{"formula": "chalcopyrite CdGeP2", "case": "(110) surface", "xc": "r²SCAN+rVV10", "surface energy [J/m2]": 0.8}
{"formula": "LaIr5Si2", "sg": "Immm", "case": "(110) surface", "xc": "r2SCAN", "surface energy [J/m2]": 2.0}
{"formula": "Li2HgSnTe4", "sg": "I-42m, No. 121", "case": "(001) surface", "xc": "r²SCAN+rVV10", "surface energy [J/m2]": 0.4}
{"formula": "HfMoP", "sg": "P-62m", "case": "(10-11) surface", "xc": "r2SCAN", "surface energy [J/m2]": 2.6}
{"formula": "Tl2Te3", "sg": "C2/c, No. 15", "case": "(010) surface", "xc": "r²SCAN+rVV10", "surface energy [J/m2]": 0.3}
{"formula": "L11 PdPt", "case": "(0001) surface", "xc": "r2SCAN", "surface energy [J/m2]": 1.6}
{"formula": "Pd3Sn2Sb", "sg": "Cmcm, No. 63", "case": "(310) surface", "xc": "RPBE", "surface energy [J/m2]": 0.6}
{"formula": "TiGaSi", "sg": "Cmcm, No. 63", "case": "(010) surface", "xc": "r2SCAN", "surface energy [J/m2]": 1.5}
{"formula": "Sr2Cu3O5", "sg": "Cmmm, No. 65", "case": "(041) surface", "xc": "r2SCAN", "surface energy [J/m2]": 1.0}
{"formula": "Al2BiAs", "sg": "I-42d", "case": "(102) surface", "xc": "r²SCAN+rVV10", "surface energy [J/m2]": 0.7}
{"formula": "A15 Nb3Te", "case": "(211) surface", "xc": "LDA", "surface energy [J/m2]": 2.1}
{"formula": "ZnSO4", "sg": "I-4, No. 82", "case": "(001) surface", "xc": "r²SCAN+rVV10", "surface energy [J/m2]": 0.7}
{"formula": "La2Te", "sg": "R-3m, No. 166", "case": "(10-11) surface", "xc": "r²SCAN+rVV10", "remark": "perhaps lowered by a distortion", "surface energy [J/m2]": 0.7}
{"formula": "SiPN3", "sg": "Cc, No. 9", "case": "(110) surface", "xc": "r2SCAN", "remark": "may be polar", "surface energy [J/m2]": 1.9}
{"formula": "half-Heusler CePtBi", "case": "(310) surface", "xc": "r2SCAN", "surface energy [J/m2]": 1.0}
{"formula": "PbLa5Te4", "sg": "I4/m", "case": "(130) surface", "xc": "r²SCAN+rVV10", "surface energy [J/m2]": 0.6}
{"formula": "AgHg2BSe4", "sg": "I-4, No. 82", "case": "(102) surface", "xc": "r²SCAN+rVV10", "surface energy [J/m2]": 0.3}
{"formula": "hexagonal Mn5Si3", "case": "(0001) surface", "xc": "r2SCAN", "surface energy [J/m2]": 1.7}
{"formula": "Cu2ZnIn2S5", "sg": "C222_1, No. 20", "case": "(501) surface", "xc": "r2SCAN", "surface energy [J/m2]": 0.6}
{"formula": "Y2N", "sg": "R-3m", "case": "(10-14) surface", "xc": "r2SCAN", "surface energy [J/m2]": 1.0}
{"formula": "TiFe5", "sg": "Cmmm, No. 65", "case": "(011) surface", "xc": "r2SCAN", "surface energy [J/m2]": 2.6}
{"formula": "TaBeZn", "sg": "Imma, No. 74", "case": "(010) surface", "xc": "r2SCAN", "surface energy [J/m2]": 2.5}
{"formula": "BaMg2Au3", "sg": "P6/mmm, No. 191", "case": "(21-30) surface", "xc": "r2SCAN", "remark": "perhaps lowered by a distortion", "surface energy [J/m2]": 0.6}
{"formula": "Ta2WB2", "sg": "P4/mbm, No. 127", "case": "(100) surface", "xc": "r2SCAN", "surface energy [J/m2]": 3.9}
{"formula": "HgXe7I8F56", "sg": "C2/m, No. 12", "case": "(021) surface", "xc": "r²SCAN+rVV10", "surface energy [J/m2]": 0.2}
{"formula": "Zn2InSbO6", "sg": "R3, No. 146", "case": "(01-15) surface", "xc": "r2SCAN", "surface energy [J/m2]": 1.5}
{"formula": "Sc10Ge3Te3", "sg": "P-62m", "case": "(10-10) surface", "xc": "r²SCAN+rVV10", "surface energy [J/m2]": 1.1}
{"formula": "NbAs", "sg": "I4_1md, No. 109", "case": "(001) surface", "xc": "r2SCAN", "surface energy [J/m2]": 2.1}
{"formula": "PbOsO3", "sg": "Fd-3m, No. 227", "case": "(110) surface", "xc": "r²SCAN+rVV10", "surface energy [J/m2]": 1.2}
{"formula": "Zr13Zn2", "sg": "P-1, No. 2", "case": "(023) surface", "xc": "r2SCAN", "surface energy [J/m2]": 1.7}
{"formula": "Li2C2O4", "sg": "P2_1/c, No. 14", "case": "(110) surface", "xc": "r2SCAN", "surface energy [J/m2]": 0.3}
{"formula": "pyrochlore Lu2Sn2O7", "case": "(211) surface", "xc": "r2SCAN", "remark": "may be polar", "surface energy [J/m2]": 1.9}